Calculated properties

According to PBEsol, Y3InN (Pm-3m, no. 221) has a ν_VRH of 0.202, a longitudinal acoustic velocity (polycrystalline average) of 5.554 km/s, a transverse sound velocity vt of the polycrystalline aggregate of 3.393 km/s and a Debye temperature from elastic constants of 400.6 K.
At the PET-MAD-S 1.6 (machine-learned potential) level, In3AlPAs3 (Pmm2, no. 25) (pressure: 1 GPa) shows an average volume per atom of 25.8 Å3/atom.